Calculated properties

Cu$_2$Co$_2$Te$_5$Se (Pmmn) by r²SCAN (remark: the magnetic order is undecided) → magnetization M 0.06 μB per atom